{"formula": "Zn6InO8", "sg": "No. 225", "xc": "MACE-MPA-0 (machine-learned potential)", "mean atomic volume [Å³ per atom]": 14.5}
{"formula": "V2MoWS8", "sg": "No. 25", "xc": "PBEsol+DMFT", "highest long-lived on-site d-electron moment in the paramagnetic (PM) phase [μ_B]": 0.292, "maximum instantaneous local moment of a d shell [μ_B]": 1.798, "QP mass enhancement": 1.227}